Simulation summary

α-cristobalite SiO2(101) with 4.9 single silanols per nm², band of the Hf-O stretch of OH bonded to Hf (mixed with the Hf-O stretch of O bonded to Hf and Ti; Hf-O stretch of OH bonded to Hf and Ti; one mode per cell) at the reacting site after the step Hf-O-H* + TiCl4 → Hf-O-TiCl3* + HCl (earlier: HfCl4 binds at O-H and loses Cl as HCl, then H2O replaces the grafted group's Cl with OH, releasing HCl (three times)), 1.6 nm² cell by r²SCAN+rVV10 (remark: the product may have lower forms) -> average length of the stretching bonds 1.957 Å, Cartesian spring constant between the bonded atoms along the internuclear axis 20.3 eV/Å²
Si(110) covered with hydrogen except at the reacting site, band of the symmetric B-Cl stretch of Cl bonded to B (mixed with the Si-B stretch of B bonded to two Cl and Si; the higher in wavenumber of 2 such; one mode per cell) at the reacting site after the step BCl3(g) → BCl2* + Cl* (at two bonded surface atoms (bare Si and bare Si)), simulation cell of 1.3 nm² by rev-vdW-DF2 (remark: the product may have lower forms) -> average length of the stretching bonds 1.757 Å
pristine Ru(0001) slab, band of the C-C stretch of CH bonded to two C and Ru (the 3rd highest in wavenumber of 5 such; one mode per cell) at the reacting site after the step RuCp2 → Ru(C5H5)* + C5H5*, simulation cell of 1.0 nm² by r²SCAN+rVV10 (remark: the product may have lower forms) -> average length of the stretching bonds 1.425 Å, Cartesian spring constant between the bonded atoms along the internuclear axis 27.9 eV/Å²
amorphous InGaZnO4 surface with 6.9 OH groups per nm², band of the Ga-O stretch of OH bonded to Ga (one mode per cell) at the reacting site before the step O-H* + O-SiH2(NEt2)* → (O)2SiH2* + HNEt2 (earlier: SiH2(NEt2)2 binds at O-H and loses NEt2 as HNEt2), simulation cell of 1.2 nm² by r²SCAN+rVV10 (remark: one small patch, and a learned potential made the glass) -> average length of the stretching bonds 1.825 Å, Cartesian spring constant between the bonded atoms along the internuclear axis 16.2 eV/Å²
β-Si3N4(0001) surface terminated with 6.0 NH2 and 6.0 NH per nm², band of the N-H stretch of weakly hydrogen-bonded NH bonded to two Si (one mode per cell) at the reacting site after the step N-H* + SiCl4 → N-SiCl3* + HCl, simulation cell of 1.5 nm² by rev-vdW-DF2 (remark: the product may have lower forms) -> average length of the stretching bonds 1.026 Å